Calculated properties

formula & symmetry & functional & DOS within ~0.4 eV of EF [states/eV per atom] \\
\hline
trigonal Al₆Cu₂CoIr & P3m1, #156 & mBEEF & 0.276 \\